{"compound": "SnSiO4", "space_group": "P321", "method": "rSCAN", "remark": "doubtful: it includes the strain energy of another functional's geometry", "ΔE relative to the P63 configuration [meV per atom]": 4.387}